DFT results

| Compound | System | Functional | Remark | Share of the conduction band edge on W [%] | Spin splitting of the conduction band edge (minority minus majority) [eV] |
|---|---|---|---|---|---|
| Zn2SnO4 (P4122) containing 7.7×10²⁰ cm⁻³ substitutional W on Sn sites (6.25% site fraction) | regularly spaced neutral dopants, constrained to the pristine r2SCAN cell, no SO coupling | TASK on r²SCAN geometries | not checked against measurements; dopant states pin the Fermi level, so the carrier count is an estimate | 13 | 0.000 |
| Zn-site-doped InGaZnO4 (R3m, W/(W + Zn) = 6.25 at.%, N_W = 7.7×10²⁰ cm⁻³) | Ga and Zn in separate layers, periodic neutral dopants, undoped r2SCAN lattice, site symmetry 3m, no SOC | LAK on r²SCAN geometries | not checked against measurements | 0.6 | 0.021 |